Computed values

[hybrid DFT (HSE06)] Sr2Ni2Si5Ge (space group Amm2), at 6 GPa: calculated band gap = 0.0 eV
[DFT (r2SCAN)] Nb2O5 (space group C2/m), +1.6% uniaxial strain along [100], other dimensions held: energy relative to the unstrained cell = 2.173 meV/atom, uniaxial stress, positive in tension = 2.478 GPa